Computed values

| Formula | Symmetry | Theory | Remark | Result |
|---|---|---|---|---|
| WTiGe | P$\bar{6}$2m | GGA-PBEsol | - | formation enthalpy -0.31 eV per atom |
| TiTa$_{2}$Si$_{6}$ | C222 | optB88-vdW | doubtful: it includes the strain energy of another functional's geometry | formation enthalpy -0.40 eV per atom |
| Ga$_{2}$NiSe$_{4}$ | I$\bar{4}$2m | GGA-PBE | - | unit-cell parameter a 5.454 Å; c 11.47 Å; density 5.005 g/cm^3; ⟨d$_{NN}$⟩ 2.400 Å; smallest first-neighbour distance of selenium 2.374 Å; longest Se–neighbour distance in the first coordination sphere 2.465 Å |
| KYCuO3 | Imm2 | GGA-PBEsol | - | theoretical bandgap energy 0.00 eV |